{"compound": "cubic Pb2FeNbO6", "space_group": "Fm-3m, cubic", "system": "with the lattice vectors of Pb2AlNbO6", "method": "PBEsol", "net moment [μB/atom]": 0.1}
{"compound": "cubic Ni7Si", "space_group": "Fm-3m, cubic", "system": "-2.4% strain applied along the [111] axis", "method": "r2SCAN", "net moment [μB/atom]": 0.4}
{"compound": "hexagonal Gd2O2S", "space_group": "P-3m1", "system": "+1.5% biaxial strain in the (11-20) plane", "method": "HSE03", "net moment [μB/atom]": 2.8}
{"compound": "rhombohedral MgTi3Cu4", "space_group": "R-3m, rhombohedral", "method": "PBEsol", "net moment [μB/atom]": 0.2}
{"compound": "monoclinic CoNiCu3", "space_group": "Cm, monoclinic", "system": "+3.6% [001]/[010] shear strain", "method": "PBEsol", "net moment [μB/atom]": 0.4}
{"compound": "tetragonal MnAu2", "space_group": "I4/mmm, tetragonal", "method": "WC", "net moment [μB/atom]": 1.3, "measured": "saturation moment per atom = 1.16 μB (in a saturating field, field-induced ferromagnetic state, above 20 kOe)"}
{"compound": "tetragonal Co4PtPd2Ni3", "space_group": "P4mm, tetragonal", "system": "at 20 gigapascals", "method": "r2SCAN", "net moment [μB/atom]": 1.1}
{"compound": "trigonal MgCu2F6", "space_group": "P-31m, trigonal", "method": "mTASK", "net moment [μB/atom]": 0.2}